compound	space group	case	functional	mean nearest-neighbor separation [Å]	z_max − z_min of the slab's atomic positions [Å]	shortest interatomic contact [Å]
ferric oxide (Fe2O3)	R-3c, No. 167	(10-11)-oriented surface, slab thickness = 5.8 Å	DFT-PBEsol	1.811	5.406	1.763
molybdenum cobalt silicide (MoCoSi)	F-43m, No. 216	(110)-oriented surface, slab thickness = 9.7 Å	DFT-PBEsol	2.315	7.985	2.233